We ran DFT (r2SCAN) on Al on the Mg site in intermetallic MgYZn (space group P31m) (1 out of 9) and found that its N(E) within ~0.4 eV of EF is 0.617 states/eV per atom.
We ran DFT-PBEsol on Cu on the Zn site in intermetallic YZnGa (space group P63mc) (1 out of 8) and found that its N(E) within ~0.4 eV of EF is 0.363 states/eV per atom.
We ran DFT (r2SCAN) on ScRuNiSi2 (scandium ruthenium nickel silicide) (space group I-4m2) and found that its lattice constant a is 3.859 Å, its cell parameter along the c axis is 9.810 Å, its mass per unit volume is 5.931 g/cm³, its avg. NN distance rNN is 2.444 Å and its minimum nearest-neighbour distance is 2.312 Å.
We ran DFT (LDA) on the (110) surface of intermetallic Ag9Cu (space group Pmmm) (t_film = 9.3 Å) and found that its work function is 4.7 eV.
When a neutral Cd self-interstitial in Cd2Zn4S5Se (space group Cm) (36-atom host supercell, chemical potentials taken from the elemental phases) is calculated with DFT-PBEsol, the ΔEf is 3.1 eV.
We ran MVS on a neutral W vacancy in TiWMoAl (space group F-43m) (32-atom cell) and found that its N(E) within ~0.4 eV of EF is 0.710 states/eV per atom.
We ran SG4 on the (100) surface of WPd8 (space group I4/mmm) (8.2 Å film) (remark: doubtful: it includes the strain energy of another functional's geometry) and found that its surface energy γ is 2.1 J m-2.
We ran DFT-PBEsol on the (001) surface of intermetallic Zr8Au (space group I4/mmm) (t_film = 8.4 Å) and found that its surface energy γ is 1.6 J m-2.
We ran DFT (r2SCAN) on a neutral Hf vacancy (next to 12 Al, 1 Hf and 3 Sc) in ScHf3Al8 (space group P3m1) (36-atom cell) and found that its N(E) within ~0.4 eV of EF is 0.365 states/eV per atom.
When Sc on the Pd site (site 2 of 2) in D022 Pd3In (1 out of 24) is calculated with PET-OMAD-S (machine-learned potential), the energy of substitution is -1.4 eV.
We ran DFT (r2SCAN) on intermetallic ScRuIn (space group I4mm) and found that its lattice constant a is 3.363 Å, its cell parameter along the c axis is 9.590 Å, its mass per unit volume is 7.986 g/cm³, its avg. NN distance rNN is 2.776 Å and its minimum nearest-neighbour distance is 2.741 Å.
We ran r²SCAN+D3(BJ) on a nanosheet of Hf2SnS6 (hafnium tin sulfide) (space group P-31m) (1L) and found that its cleaving energy is 0.3 J m-2.